Computed values

Formula & Case & Method & Remark & Mean optical permittivity \\
\hline
(Ga, Nb) co-doped monoclinic ZrO2 (P21/c) with 6.25% Ga and 6.25% Nb on the cation sites & cell and ions relaxed to zero stress, single Zr28Ga2Nb2O64 SQS cell & r2SCAN+rVV10 & not checked against measurements & 4.95 \\
tetragonal ZrO2 (P42/nmc) whose cation sites are 3.12% La and 3.12% Al and whose O sites are 1.56% vacant for charge compensation & cell and ions relaxed to zero stress, single Zr30LaAlO63 SQS cell & r2SCAN+rVV10 & not checked against measurements & 5.02 \\
P21/c Hf0.5Zr0.5O2 with 6.25% of the cations replaced by Yb, charge-balanced by O vacancies at 1.56% site concentration & cell and ions relaxed to zero stress, single Hf15Zr15Yb2O63 SQS cell & r2SCAN+rVV10 & not checked against measurements & 4.66 \\
Hf0.5Zr0.5O2 in the tetragonal P42/nmc structure with Y replacing 3.12% of the cations and H replacing 1.56% of the anions & cell and ions relaxed to zero stress, single Zr16Hf15YO63H SQS cell & HSE06 & not checked against measurements & 4.59 \\
Sr-doped, O-deficient tetragonal ZrO2 (P42/nmc) with Sr on 3.12% of cation sites and compensating vacancies on 1.56% of O sites & in-plane lattice fixed to the polar phase's (001) plane at -3% biaxial strain, most stable orientation of this phase, one Zr31SrO63 special quasirandom structure & PBEsol & not checked against measurements & 5.51 \\
m-HfO2 (P21/c) with 50 cat.% Zr filling consecutive cation layers one by one along the polar phase's a axis & no external stress, supercell composition Hf16Zr16O64 & PBEsol & not checked against measurements & 5.13 \\
Y,Sc-codoped m-HfO2 (P21/c), 6.25% Y and 6.25% Sc per cation site, compensating V_O on 3.12% of O sites & cell and ions relaxed to zero stress, single Hf28Y2Sc2O62 SQS cell & PBEsol & not checked against measurements & 4.83 \\
tetragonal (P42/nmc) Hf0.5Zr0.5O2 doped with Mo on 12.5% of the cation sites and charge-compensating vacancies on 6.25% of the cation sites & cell and ions relaxed to zero stress, single Zr14Hf12Mo4O64 SQS cell & r2SCAN+rVV10 & not checked against measurements; the tetragonal cell is distorted, and is tetragonal only on average & 5.10 \\
t-Hf0.5Zr0.5O2 (space group P42/nmc) with 6.25% Si on cation sites and 3.12% uncompensated V_O per O site & cell and ions relaxed to zero stress, single Hf15Zr15Si2O62 SQS cell & PBEsol & not checked against measurements; the tetragonal cell is distorted, and is tetragonal only on average & 5.65 \\
Al-doped, O-deficient tetragonal HfO2 (P42/nmc) with Al on 12.5% of cation sites and compensating vacancies on 3.12% of O sites & in-plane lattice fixed to the polar phase's (001) plane at 0% biaxial strain, most stable orientation of this phase, one Hf28Al4O62 special quasirandom structure & r2SCAN & not checked against measurements; the tetragonal cell is distorted, and is tetragonal only on average & 4.44 \\
monoclinic (P21/c) Hf0.5Zr0.5O2 with Ge on 3.12% of the cation sites & stress-free, one quasi-random Zr16Hf15GeO64 cell & r2SCAN+rVV10 & not checked against measurements & 4.73 \\
HfO2:(In,Ta) in the polar Pca2₁ phase, on 3.12% and 3.12% of cation sites respectively & cell and ions relaxed to zero stress, single Hf30InTaO64 SQS cell & r2SCAN+rVV10 & not checked against measurements & 4.76 \\
(Ga, Ta) co-doped monoclinic Hf0.5Zr0.5O2 (P21/c) with 6.25% Ga and 6.25% Ta on the cation sites & cell and ions relaxed to zero stress, single Hf14Zr14Ga2Ta2O64 SQS cell & LDA & not checked against measurements & 5.18 \\
monoclinic (P21/c) ZrO2 with Sr on 6.25% of the cation sites and compensating vacancies on 3.12% of the O sites, with the dopants filling adjacent cation planes in turn, normal to the polar phase's b axis & stress-free, Zr30Sr2O62 cell & PBEsol & not checked against measurements & 5.17 \\
tetragonal (P42/nmc) HfO2 with Al on 6.25% of the cation sites and Nb on 6.25% of the cation sites & clamped to the polar phase's (001) plane at +2% biaxial strain, in its own lowest orientation, one quasi-random Hf28Al2Nb2O64 cell & PBEsol & not checked against measurements; the tetragonal cell is distorted, and is tetragonal only on average & 5.00 \\
tetragonal ZrO2 (P42/nmc) whose cation sites are 6.25% Al and 6.25% Gd and whose O sites are 3.12% vacant for charge compensation & cell and ions relaxed to zero stress, single Zr28Al2Gd2O62 SQS cell & r2SCAN & not checked against measurements & 4.90 \\
Al,Sc-codoped m-Hf0.5Zr0.5O2 (P21/c), 3.12% Al and 3.12% Sc per cation site, compensating V_O on 1.56% of O sites & cell and ions relaxed to zero stress, single Hf15Zr15AlScO63 SQS cell & r2SCAN+rVV10 & not checked against measurements & 4.67 \\
tetragonal ZrO2 (P42/nmc) whose cation sites are 3.12% Y and 3.12% Ga and whose O sites are 1.56% vacant for charge compensation & cell and ions relaxed to zero stress, single Zr30YGaO63 SQS cell & LDA & not checked against measurements & 5.50 \\
polar orthorhombic (Pca21) Hf0.5Zr0.5O2 with Co on 3.12% of the cation sites and compensating vacancies on 1.56% of the O sites & stress-free, one quasi-random Zr16Hf15CoO63 cell & LDA & not checked against measurements; the gap is narrow, which makes responses unsure & 5.37 \\
polar Pca2₁ phase of HfO2 with 12.5 cat.% Y and F on 6.25% of anion sites & cell and ions relaxed to zero stress, single Hf28Y4O60F4 SQS cell & LDA & not checked against measurements & 4.91 \\
P21/c ZrO2 co-doped with 6.25% La on the cation sublattice and 3.12% F on the anion sublattice & cell and ions relaxed to zero stress, single Zr30La2O62F2 SQS cell & HSE06 & not checked against measurements & 4.42 \\
tetragonal (P42/nmc) Hf0.5Zr0.5O2 with Ca on 3.12% of the cation sites and compensating vacancies on 1.56% of the O sites & stress-free, one quasi-random Zr16Hf15CaO63 cell & LDA & not checked against measurements & 5.35 \\
Pb-doped, O-deficient tetragonal ZrO2 (P42/nmc) with Pb on 9.38% of cation sites and compensating vacancies on 4.69% of O sites & cell and ions relaxed to zero stress, single Zr29Pb3O61 SQS cell & LDA & not checked against measurements; the tetragonal cell is distorted, and is tetragonal only on average & 5.71 \\
Ca-doped, O-deficient tetragonal HfO2 (P42/nmc) with Ca on 9.38% of cation sites and compensating vacancies on 4.69% of O sites & cell and ions relaxed to zero stress, single Hf29Ca3O61 SQS cell & LDA & not checked against measurements; the tetragonal cell is distorted, and is tetragonal only on average; the cell is held, and may deform if free; nearer to cubic than to tetragonal & 4.99 \\
P21/c ZrO2 co-doped with 12.5% Ga on the cation sublattice and 6.25% F on the anion sublattice & cell and ions relaxed to zero stress, single Zr28Ga4O60F4 SQS cell & PBEsol & not checked against measurements & 5.05 \\
polar Pca2₁ phase of HfO2 with 25 cat.% Zr & cell and ions relaxed to zero stress, single Hf24Zr8O64 SQS cell & r2SCAN+rVV10 & not checked against measurements & 4.82 \\
tetragonal ZrO2 (P42/nmc) whose cation sites are 6.25% Gd and 6.25% Ga and whose O sites are 3.12% vacant for charge compensation & cell and ions relaxed to zero stress, single Zr28Gd2Ga2O62 SQS cell & r2SCAN & not checked against measurements & 4.95 \\
Y,Ce-codoped m-Hf0.5Zr0.5O2 (P21/c), 12.5% Y and 6.25% Ce per cation site, compensating V_O on 3.12% of O sites & cell and ions relaxed to zero stress, single Hf13Zr13Y4Ce2O62 SQS cell & HSE06 & not checked against measurements; the monoclinic phase is strongly distorted & 4.29 \\
tetragonal Hf0.5Zr0.5O2 (P42/nmc) whose cation sites are 3.12% La and 3.12% Ga and whose O sites are 1.56% vacant for charge compensation & cell and ions relaxed to zero stress, single Hf15Zr15LaGaO63 SQS cell & r2SCAN+rVV10 & not checked against measurements; the cell is held, and may deform if free & 4.87 \\
Pca2₁ HfO2 with 6.25% Er on cation sites, compensated by vacancies on 1.56% of O sites & cell and ions relaxed to zero stress, single Hf30Er2O63 SQS cell & r2SCAN & not checked against measurements & 4.65 \\
polar orthorhombic (Pca21) HfO2 with C on 6.25% of the cation sites & stress-free, one quasi-random Hf30C2O64 cell & LDA & not checked against measurements & 5.00 \\
Y/Ta co-doped tetragonal HfO2 (P42/nmc) with 6.25% Y and 6.25% Ta on the cation sites & cell and ions relaxed to zero stress, single Hf28Y2Ta2O64 SQS cell & HSE06 & not checked against measurements; the tetragonal cell is distorted, and is tetragonal only on average & 4.44 \\